Simulation summary

formula & space group & theory & result & observed \\
\hline
Cu2ZnSiSe4 & P-42m & SCAN & V/N 20.9 Å^3/atom & - \\
wurtzite AlP & P63mc & evGW0 from r²SCAN & minimum vertical QP gap in eigenvalue-only self-consistent GW with fixed W (evGW0) 3.69 eV & AlP (zincblende, F-43m): smallest direct gap = 3.63 eV (4 K, optical) \\
NaPrTe2 & I41/amd & r²SCAN+rVV10 & mass per unit volume 5.25 g/cc; E_compound − E_competing phases 20 meV per atom & - \\
GaBeCuSe3(1 0 -1) slab & P2_1 & r²SCAN+rVV10 & surface energy 0.53 J m⁻² & - \\
KC3H3O4N2·H2O & Pnnm & DFT (r2SCAN) & shear modulus 10 GPa; Young's modulus of elasticity 27 GPa & - \\
MnNbSi & P-62m & DFT (r2SCAN) & net magnetization 0.00 μB per atom & - \\
PdKRbTeO5 & P-1 & DFT (r2SCAN) & net magnetization 0.00 μB per atom & - \\
ordered Mg0.7Cd0.3O & P4/mmm & hybrid DFT (HSE06) & calculated minimum vertical gap between the valence and conduction bands 2.43 eV; calculated fundamental gap including spin–orbit effects 1.51 eV & - \\